At the r2SCAN+rVV10 level, Sc5SeS5 (space group #12) shows a net spin moment of 0.00 Bohr magnetons per atom.
According to DFT-r2SCAN, Y3Ni (space group #12) has a net spin moment of 0.26 Bohr magnetons per atom.
At the DFT-r2SCAN level, Ca5In2Pb13 (space group P4/m) shows a net spin moment of 0.00 Bohr magnetons per atom.
At the DFT-r2SCAN level, MgVO2 (space group #10) shows a net spin moment of 0.00 Bohr magnetons per atom.
At the DFT-r2SCAN level, ScNi6Si4 (space group #187) shows a net spin moment of 0.00 Bohr magnetons per atom.
At the r2SCAN+rVV10 level, SrY2Te4 (space group #122) shows a net spin moment of 0.00 Bohr magnetons per atom.
According to DFT-r2SCAN, CaRhO3 (space group #55) (remark: the magnetic order is undecided) has a net spin moment of 0.20 Bohr magnetons per atom.
According to DFT-r2SCAN, β-indium(III) selenide (space group #166) has a net spin moment of 0.00 Bohr magnetons per atom.
At the r2SCAN+D4 level, B3ON2F (space group Pnma) shows a net spin moment of 0.00 Bohr magnetons per atom.
At the r2SCAN+U+rVV10 level, Ag2MnTeO6 (space group #146) shows a net spin moment of 0.30 Bohr magnetons per atom.
According to r2SCAN+rVV10, Ni3CrO4(SO4)2 (space group P-1) has a net spin moment of 0.00 Bohr magnetons per atom.
According to DFT-r2SCAN, Zn2P2O7 (space group C2/c) has a net spin moment of 0.00 Bohr magnetons per atom.
According to HSE06+D3, PbF3 (space group #132) has a net spin moment of 0.00 Bohr magnetons per atom.
At the DFT-HSE06 level, Sr2ZnO3 (space group #15) shows a net spin moment of 0.00 Bohr magnetons per atom.
According to DFT-PBEsol, BaPd4Ge12 (space group #204) has a net spin moment of 0.00 Bohr magnetons per atom.
At the optB86b-vdW level, ordered GaTe0.75S0.25 (space group #160) shows a net spin moment of 0.00 Bohr magnetons per atom.